DFT results

Compound, Symmetry, Method, Computed onset above band gap [eV], Onset of direct absorption at 10 per μm [eV], Direct absorption at 589 nm [per μm], Efficiency of an ideal solar cell 0.5 μm thick by direct absorption [%]
Ca2SnSe3, P-3m1, r2SCAN+rVV10 shifted to the HSE06 gap, 0.45, 3.08, 0.59, 16.3
monoclinic LaSe2F, #6, r2SCAN+rVV10 shifted to the HSE06 gap, 0.17, 3.64, 1.3, 23.9
C12H10CdCl2N6S2, P2/c, r2SCAN+rVV10 shifted to the HSE06 gap, 0.30, 1.50, 0.00, 17.4
monoclinic In2ZrI4Cl2, #12, r2SCAN+rVV10 shifted to the HSE06 gap, 0.44, 2.76, 0.00, 7.5
orthorhombic BaLa2S4, #63, r2SCAN+rVV10 shifted to the HSE06 gap, 0.37, 3.57, 0.00, 6.2
hexagonal Cs4Li2BiSb, #187, r2SCAN shifted to the HSE06 gap+SOC, 0.44, 1.53, 25, 16.2
Sr2Zn2O2TeSe, P3m1, r2SCAN shifted to the HSE06 gap, 1.29, 3.62, 0.16, 4.4
triclinic C21H18O7, #1, r2SCAN+rVV10 shifted to the HSE06 gap, 0.01, 2.52, 0.00, 11.9